Simulation summary

With HSE06 ΔSCF on r²SCAN+rVV10 geometries, we obtain for a Ru atom (in a molecule with no bond to the surface; bonded to 10 C) of intact adsorbed Ru(EtCp)2 on β-Si3N4(0001) with 6.0 NH2 and 6.0 NH per nm² (coverage 0.67 per nm²) (remark: not checked against measurements; less sure for a transition metal in a compound) a core-level Ru 3d5/2 binding-energy shift (relative to Ru bonded to 10 C in gaseous Ru(EtCp)2) of -0.79 eV.